DFT results

The reaction C5H13O2Si* + H2 → C5H14O2Si + H* at a full inhibitor layer of trimethoxy(propyl)silane (bound by Si(nPr)(OMe)3 + H* → SiC5H13O2* + CH4O; 1.8 per nm²) on TiN(111) terminated by a full O overlayer where the next N plane would sit, with one H per three O (1.62 nm² cell) was studied in optB88-vdW//r2SCAN+rVV10 (remark: r2SCAN+rVV10 missed its lab check on layers' densities and losses; a lower path may exist), where its activation barrier relative to the adsorbed state equals 2.91 eV and its apparent barrier (transition state vs. separated reactants) equals 2.76 eV.